{"formula": "methyl-functionalized amorphous SiO2 (model of SiOCH) with 2.8 Si-CH3/nm² and 1.4 OH/nm²", "case": "reaction O-H* + Ge2H6 → O-GeH3* + GeH4, 1.45 nm² surface unit cell", "xc": "r²SCAN+rVV10", "remark": "one patch of a glass that a learned potential made; the slab may have a lower form", "product-state length of the newly formed Ge–O bond [Å]": 1.78}
{"formula": "Ge(110), with one H on each top Ge atom", "case": "etch step (*Ge)(*GeH)2GeH + H2O(g) + H2O(g) → (*GeH)2GeH(OH) + *GeH + H2O(g) (H2O breaking the Ge-Ge back bond, with a second H2O as the proton's relay), 1.36 nm² cell", "xc": "r²SCAN+rVV10", "product Ge-O bond length (new bond) [Å]": 1.81, "product Ge-H bond length (new bond) [Å]": 1.54}